Simulation summary

RuNi3 intermetallic (space group No. 221) by OFR2 => density of states within about 0.2 eV of the Fermi level 1.754 states/eV per atom
TaSn2SSe5 (space group P3m1) by SCAN+rVV10 => density of states within about 0.2 eV of the Fermi level 0.268 states/eV per atom
Al3InN3P (space group No. 8) by WC => density of states within about 0.2 eV of the Fermi level 0.118 states/eV per atom
lanthanum nickel aluminum germanide (La3NiAl3Ge2) (space group No. 189) by DFT (LDA) => density of states within about 0.2 eV of the Fermi level 0.549 states/eV per atom
Ca2Pd2Zn intermetallic (space group No. 71), shear strain of +3.6% between the [010] and [100] directions by HSE12 => density of states within about 0.2 eV of the Fermi level 0.305 states/eV per atom, energy relative to the unstrained cell 3.207 meV/atom, shear stress 1.306 GPa
zinc nitride (Zn3N2) (space group No. 164) by DFT-PBEsol => density of states within about 0.2 eV of the Fermi level 0.035 states/eV per atom
Mn7Os (space group I4/mmm) by MS-B86bl => density of states within about 0.2 eV of the Fermi level 0.975 states/eV per atom, spin polarisation near the Fermi level -11.15 %, largest spin moment on one atom 2.608 μB
NbNi3 intermetallic (space group No. 194) by DFT (r2SCAN) => density of states within about 0.2 eV of the Fermi level 0.530 states/eV per atom
zirconium silicide (ZrSi2) (space group No. 63) by OFR2 => density of states within about 0.2 eV of the Fermi level 0.244 states/eV per atom
hafnium niobium tungsten carbide (Hf2Nb2WC5) (space group No. 160), +1.6% biaxial strain in (0001), no Poisson relaxation by hybrid DFT (HSE06) => density of states within about 0.2 eV of the Fermi level 0.201 states/eV per atom, energy relative to the unstrained cell 13.16 meV/atom, mean in-plane stress, positive in tension 11.22 GPa
rock salt CoO, -1.6% equibiaxial strain in (110) by DFT-PBEsol (remark: not the ground state) => density of states within about 0.2 eV of the Fermi level 1.900 states/eV per atom, mean Fermi velocity 1.418 10⁵ m/s, spin polarisation near the Fermi level -69.79 %, largest spin moment on one atom 2.382 μB, energy relative to the unstrained cell -1.566 meV/atom, mean in-plane stress, positive in tension 0.561 GPa [experiment: unstrained CoO (Fm-3m): ordered moment 3.8 μB (for Co, bulk)]
Y2CuZn4Ga3 intermetallic (space group No. 115), +2% equibiaxial strain in (100) by DFT (r2SCAN) => density of states within about 0.2 eV of the Fermi level 0.341 states/eV per atom, energy relative to the unstrained cell 7.649 meV/atom, mean in-plane stress, positive in tension 3.160 GPa
MoPt2-type Ni2V, shear strain of +4.5% between the [010] and [100] directions by WC => density of states within about 0.2 eV of the Fermi level 0.852 states/eV per atom, mean Fermi velocity 3.484 10⁵ m/s, energy relative to the unstrained cell 10.42 meV/atom, shear stress 6.686 GPa
manganese platinum silicide (MnPt7Si2) (space group No. 139) by DFT-PBEsol => density of states within about 0.2 eV of the Fermi level 0.439 states/eV per atom, spin polarisation near the Fermi level 9.70 %, largest spin moment on one atom 3.756 μB
Mn4ZrFe5 intermetallic (space group No. 123), at a pressure of 6 GPa by PBEsol+SOC => density of states within about 0.2 eV of the Fermi level 1.457 states/eV per atom, largest spin moment on one atom 1.880 μB, largest orbital moment on one atom, in size 0.046 μB
CrPd2Ag (space group P4/mmm) by DFT (LDA) => density of states within about 0.2 eV of the Fermi level 0.819 states/eV per atom, mean Fermi velocity 3.035 10⁵ m/s, spin polarisation near the Fermi level 75.55 %, largest spin moment on one atom 3.260 μB
CGe4Sn (space group No. 8), -1.5% uniaxial deformation along [001], cell otherwise fixed by DFT (r2SCAN) => density of states within about 0.2 eV of the Fermi level 0.087 states/eV per atom, energy relative to the unstrained cell 2.206 meV/atom, uniaxial stress, positive in tension -2.140 GPa
Ru3AgCo3 intermetallic (space group No. 160), at the lattice parameters of Ru3CuCo3 by DFT (r2SCAN) => density of states within about 0.2 eV of the Fermi level 1.039 states/eV per atom, spin polarisation near the Fermi level -6.37 %, largest spin moment on one atom 2.010 μB
W3Cu2Al4 intermetallic (space group No. 12) by vdW-DF-cx => density of states within about 0.2 eV of the Fermi level 0.608 states/eV per atom
La4O3 (space group I4/mmm) by WC => density of states within about 0.2 eV of the Fermi level 0.716 states/eV per atom
tantalum tungsten carbide (Ta3WC4) (space group No. 221) by MS2 => density of states within about 0.2 eV of the Fermi level 0.339 states/eV per atom
Au2InBi intermetallic (space group No. 123), uniaxial strain ε = -0.75% along [100] by rMGGAC (remark: doubtful: the run may have ended in a false, metastable or unconverged electronic or spin state) => density of states within about 0.2 eV of the Fermi level 0.412 states/eV per atom, mean Fermi velocity 10.18 10⁵ m/s
Al2As3In2N (space group No. 25) by DFT-PBEsol => density of states within about 0.2 eV of the Fermi level 0.035 states/eV per atom
Co2PtMn intermetallic (space group No. 47) by SOGGA (remark: not the ground state) => density of states within about 0.2 eV of the Fermi level 1.573 states/eV per atom, mean Fermi velocity 2.183 10⁵ m/s, spin polarisation near the Fermi level 3.04 %, largest spin moment on one atom 1.422 μB, orbital moment of the most magnetic element 0.002 μB
Fe5Ga2Sn intermetallic (space group No. 139) by TASK => density of states within about 0.2 eV of the Fermi level 0.554 states/eV per atom, spin polarisation near the Fermi level -57.60 %, largest spin moment on one atom 2.913 μB
Ge2Ir6Si (space group No. 189), at the lattice parameters of Ni6Ge2Si by rMS-RPBEl => density of states within about 0.2 eV of the Fermi level 0.872 states/eV per atom
SrCaAu2Ga2 intermetallic (space group No. 164), uniaxial strain ε = -3% along [0001] by PBEsol+D3(BJ)+SOC (remark: doubtful: the k-mesh, or the interpolation on it, may be too coarse) => density of states within about 0.2 eV of the Fermi level 0.547 states/eV per atom
V2IrRh intermetallic (space group No. 65), shear strain of +1.8% between the [100] and [001] directions by DFT-PBEsol => density of states within about 0.2 eV of the Fermi level 0.747 states/eV per atom, energy relative to the unstrained cell 1.037 meV/atom, shear stress 1.389 GPa
AsCdI (space group No. 11), +3% biaxial strain in (001), no Poisson relaxation by rev-vdW-DF2 => density of states within about 0.2 eV of the Fermi level 0.218 states/eV per atom
HfTiAu2 intermetallic (space group No. 12) by DFT (LDA) => density of states within about 0.2 eV of the Fermi level 0.912 states/eV per atom, spin polarisation near the Fermi level 19.50 %, largest spin moment on one atom 0.885 μB
WNi8 intermetallic (space group No. 139), uniaxial strain ε = -2.4% along [100] by hybrid DFT (HSE06) => density of states within about 0.2 eV of the Fermi level 0.520 states/eV per atom, energy relative to the unstrained cell 5.599 meV/atom, uniaxial stress, positive in tension -7.398 GPa
HfAlIr2 intermetallic (space group No. 225) by HSE03 => density of states within about 0.2 eV of the Fermi level 0.777 states/eV per atom, mean Fermi velocity 3.777 10⁵ m/s